At the MACE-MPA-0 (machine-learned potential) level, the Ti-Cd compound TiCd$_{2}$ [P6/mmm] shows a bulk modulus B$_{0}$ of 78 GPa.
At the PET-MAD-S 1.6 (machine-learned potential) level, the Ba-Sr-In compound BaSrIn [F-43m] shows a bulk modulus B$_{0}$ of 16 GPa.
According to PET-OMAD-S (machine-learned potential), the Hf-Au-Cu-In compound HfAuCuIn [F-43m] has a bulk modulus B$_{0}$ of 133 GPa.
According to SevenNet-0 (machine-learned potential), ordered In$_{0.25}$Al$_{0.75}$As$_{0.25}$Sb$_{0.75}$ [R3m] has a bulk modulus B$_{0}$ of 48 GPa.
At the SevenNet-l3i5+D3(BJ) (machine-learned potential) level, MgZnHfO$_{4}$ (magnesium zinc hafnium oxide) [Cm] shows a bulk modulus B$_{0}$ of 146 GPa.
According to DFT (LDA), SrPtO$_{3}$ (strontium platinum oxide) [Cmcm] has a bulk modulus B$_{0}$ of 178 GPa.
At the PET-OMat-S (machine-learned potential) level, GaB$_{3}$As$_{3}$Sb [Cm] shows a bulk modulus B$_{0}$ of 91 GPa.
At the PET-MAD-S 1.6 (machine-learned potential) level, WTi$_{3}$CN [Amm2] shows a bulk modulus B$_{0}$ of 230 GPa.
At the DFT-PBEsol level, SrSiAs$_{2}$ [I-42d] shows a bulk modulus B$_{0}$ of 49 GPa.
At the DFT-PBEsol level, the Zr-Pd compound ZrPd$_{8}$ [I4/mmm] shows a bulk modulus B$_{0}$ of 198 GPa.
According to SevenNet-0 (machine-learned potential), Pd4Cu2InSn [Cmmm] has a bulk modulus B$_{0}$ of 137 GPa.
According to PET-MAD-S 1.6 (machine-learned potential), the Ti-Mo-Ir-Al compound Ti$_{3}$Mo$_{3}$IrAl [R3] has a bulk modulus B$_{0}$ of 179 GPa.
At the SevenNet-l3i5 (machine-learned potential) level, MgBeSi$_{2}$As$_{4}$ [I-4] shows a bulk modulus B$_{0}$ of 65 GPa.
According to DFT-PBEsol, In2AlGa3As4P2 [Cm] has a bulk modulus B$_{0}$ of 68 GPa.
At the PET-OMat-S+D3(BJ) (machine-learned potential) level, SrGaP (strontium gallium phosphide) [P3m1] shows a bulk modulus B$_{0}$ of 46 GPa.
At the PET-OMat-S (machine-learned potential) level, the Ba-Ag-Al-Sn compound BaAg$_{2}$AlSn [Imm2] shows a bulk modulus B$_{0}$ of 45 GPa.
According to DFT-PBEsol, the Sc-In-Sn-Al compound ScInSnAl [Pmmm] has a bulk modulus B$_{0}$ of 72 GPa.
According to SevenNet-0 (machine-learned potential), Ga$_{2}$Se$_{5}$ (gallium selenide) [I4/m] has a bulk modulus B$_{0}$ of 19 GPa.
According to DFT-HSE06, Co4Hf3V [Im-3m] has a bulk modulus B$_{0}$ of 138 GPa.
At the PET-OMAD-S (machine-learned potential) level, Ta2SiGe3 [Cm] shows a bulk modulus B$_{0}$ of 156 GPa.
According to DFT-r2SCAN, 2H-AuAlO$_{2}$ [P6$_{3}$/mmc] has a bulk modulus B$_{0}$ of 196 GPa.
According to DFT-PBEsol, the Nb-W compound NbW$_{3}$ [Immm] has a bulk modulus B$_{0}$ of 288 GPa.
According to SevenNet-0 (machine-learned potential), SnSi$_{3}$CGe$_{3}$ [P3m1] has a bulk modulus B$_{0}$ of 78 GPa.
According to DFT-PBEsol, BeHg2Zn2Se5 [I-4m2] has a bulk modulus B$_{0}$ of 61 GPa.